Simulation summary

[DFT-PBEsol] BiAu3La3SbPH3 (R3): c33 = 100.0 GPa, c44 = 48.61 GPa, highest Γ-point phonon frequency of the simulation cell = 1276 cm^-1, enthalpy of mixing ΔH_mix from the R3 end members La3Au3Bi2SbH3 and La3Au3SbP2H3 = -2.401 meV/atom, νH = 0.276, polycrystalline longitudinal sound velocity = 3.740 km s⁻¹
[hybrid DFT (HSE06)] SnNiPtSc (F-43m): c44 = 60.39 GPa, νH = 0.392